Computed values

| formula | space group | method | mean interband ε″ (800–2500 nm) |
|---|---|---|---|
| Ba2AgIn3Ge4 | P-4m2 | r²SCAN | 22 |
| GaIr2Zn6 | C2/m | r²SCAN | 30 |
| MoV5W6 | Immm | r²SCAN | 32 |
| HfLaNi2Si2 | P-3m1 | r²SCAN | 21 |
| Mg2AgAu4Zn | P4/mmm | r²SCAN | 34 |
| DyPd2Ge | Pnma | r²SCAN | 31 |
| Pt9Ti2Zn | P4/mmm | r²SCAN | 37 |
| In2Sn2Sr | P-3m1 | r²SCAN | 11 |